one Mo atom adsorbed on 6% biaxially tensile-strained free-standing pristine monolayer 1H-MoS2; HSE06+rVV10 on r2SCAN+rVV10 geometries (remark: not checked against measurements; may not be converged; a trap on the path costs more to leave; assumes that the spin changes freely); through-plane migration barrier across the sheet from the landing site: 0.22 eV
one Mg atom on a free-standing trigonal-prismatic (1H) MoTe2 monolayer missing one Te atom from its upper face; RPBE on r2SCAN+rVV10 geometries (remark: not checked against measurements; assumes that the spin changes freely); penetration barrier from above, relative to the landing site: 2.96 eV; bottom-to-top penetration barrier (Eb) from the as-landed adsorbed state: 1.36 eV